| Compound | Space group | System | Theory | Remark | Result |
|---|---|---|---|---|---|
| a-TiO2 slab with 4.1 surface OH per nm² | - | reaction O-H* + Ti(NMe2)4 → O-Ti(NMe2)3* + HNMe2 (Ti(NMe2)4 = tetrakis(dimethylamido)titanium) at a full inhibitor layer of acetic acid (bound by AcOH + OH* → C2H3O2* + H2O; 4.1 per nm²), less one molecule per cell,, supercell area 1.46 nm², p_gas = 10 Pa | transition-state theory on rev-vdW-DF2//r²SCAN+rVV10 | not checked against measurements; from a constrained structure, not a true saddle; one patch of a glass that a learned potential made; with estimated vibrations | log10 of the net rate per site in s⁻¹, ignoring competing reactions (150 °C) -1.4; log10 of the net rate per site in s⁻¹, ignoring competing reactions (250 °C) -2.6; log10 of the net rate per site in s⁻¹, ignoring competing reactions (350 °C) -3.3 |
| amorphous In-Ga oxide (In:Ga = 1:1) | - | O atom (bonded to 2 In and 1 Ga; 2.37 Å from the defect) at interstitial H (charge -1; as a hydroxyl; nearest metals In at 2.4 Å, Ga at 2.5 Å, In at 2.5 Å, In at 2.7 Å and Ga at 3.0 Å) | r2SCAN | not checked against measurements; a learned potential made the glass; metals trap two of the electrons, and in HSE06 such forms are almost never as stable as charge +1; includes a lasting rearrangement of the glass; without the cell's charged background, about 0.2 eV higher per unit of positive charge; with the core hole its sign may differ | initial-state O 1s binding-energy shift (relative to its element's mean in the defect-free film) -0.59 eV; initial-state O 1s binding-energy shift (relative to the same atom without the defect) -0.36 eV |
| α-Al2O3 | R-3c | C on Al's site next to a vacancy of Al, charge -3, C3 symmetry, local vibrational mode: the highest of 2, 2-fold degenerate | PBEsol at r²SCAN's lattice | its lab check passed, but had no case like this | harmonic wavenumber 1140 cm-1 |
| CuAl2 | #140 | vacancy-mediated migration of molybdenum, substitutional on the Al site, paired with V_Al | r2SCAN | not checked against measurements | solute-vacancy binding energy (positive if they attract) 0.50 eV |
| β-Ga2O3 | #12 | magnesium–vacancy defect pair (Mg_Ga–V_O), charge 0, spin 1/2, on the O site with 3 Ga at a mean 1.91 Å and the Ga site with 6 O at a mean 2.00 Å, about C1 symmetry, nucleus: O with 3 Ga at 1.85 to 1.91 Å, 3.47 Å from the atom with the most spin | r²SCAN on HSE06 geometries | this charge is never the stable one; in a test radical the isotropic part was over 25% off the all-electron value | isotropic ¹⁷O hyperfine coupling a -17.4 MHz; axial ¹⁷O hyperfine coupling b (A∥ = a + 2b) -2.23 MHz |
| H-covered 4H-SiC(000-1) with bilayer steps | - | reaction Al(CH3)3(g) + H* → Al(CH3)2* + CH4(g) (exchange with a surface group; the two bonds swap partners) at a surface Si atom at a step's edge, 2.62 nm² cell | RPBE//r²SCAN+rVV10 | not checked against measurements | activation barrier (from the adsorbed state) 1.87 eV; transition-state energy (relative to the separated reactants) 2.00 eV; reverse barrier (from the adsorbed products) 1.61 eV; overall barrier (largest rise from any state to a later one, desorption included) 2.00 eV |
| substitutional Mo at a site 2.2 Å below the Ti(0001) surface | - | - | BEEF-vdW on rescaled rev-vdW-DF2 geometries | the same calculation in rev-vdW-DF2 missed its lab check on pure metals; magnetic, but relaxed without spin; reference state: run without spin, though it may be magnetic | segregation energy (from the like site 4.5 Å deep, negative if this site is favored) -0.05 eV |
| originally adsorbate-free β-Si3N4(10-10) with 3.0 × 10¹⁴ N atoms/cm² each replaced by 3 Cl | - | reaction N(surface) + 3 HCl(g) → 3 Cl(surface) + NH3(g), 1.32 nm² supercell | rev-vdW-DF2//r²SCAN+rVV10 | not checked against measurements; a rebuilt layer, which a real surface needn't reach; this coverage is unstable against its neighbours, or a lower structure was missed | mean reaction energy (from zero up to this coverage) -3.80 eV; mean reaction energy (from 2.3 per nm² up to this coverage) -1.29 eV |